First-principles data

According to r²SCAN, C5H12ClNO [P21/c] has an electronic band gap at the r2SCAN level without SOC of 6.43 eV.